Simulation summary

We ran r2SCAN ΔSCF on r2SCAN+rVV10 geometries on a surface Ru atom (bonded to 9 Ru, and to 2 O of the adsorbate; 0.1 Å above the adsorbate-free surface's top heavy atom; one of 2 alike) beside intact adsorbed RuO4 on bare Ru(0001) (coverage 0.99 per nm²) (remark: its lab check passed, but had no case like this; partly dissociated, with a bond stretched by over 18%; at best metastable, as a reacted form is lower) and found that its binding energy E_b of the ruthenium 3d5/2 level with respect to the Fermi energy after calibration to one experimental line is 280.23 eV, its ruthenium 3d5/2 core-electron binding energy shift (ΔCEBE) from the same level in the substrate is 0.24 eV, its Ru 3d5/2 CLS in the initial-state approximation, relative to the substrate peak is 0.30 eV and its final-state contribution to the Ru 3d5/2 core-level shift relative to the substrate peak is -0.06 eV.